formula; system; method; remark; dissolution energy of rutile TiO2 with displaced host cations forming monoclinic HfO2 [eV per Ti]
substrate-free Hf0.5Zr0.5O2 film 6 cation layers thick, cut parallel to the (101) plane of the tetragonal P42/nmc crystal; indexed on a 3.6 × 3.6 × 5.2 Å cell, Hf and Zr in alternate planes, with 2 H2O taken up on each face, doped with 1 Ti for Hf per 45 Å² cell, dopants in the middle layers; PBEsol on r²SCAN+rVV10 geometries; "not checked against measurements; the doped film is only metastable"; 0.144
slab model of the monoclinic HfO2 (-111) surface (P21/c, free-standing, 6 cation layers); with 2 H2O taken up on each face, doped with 1 Ti for Hf per 44 Å² cell, dopants in the middle layers; r²SCAN+rVV10; not checked against measurements; 0.325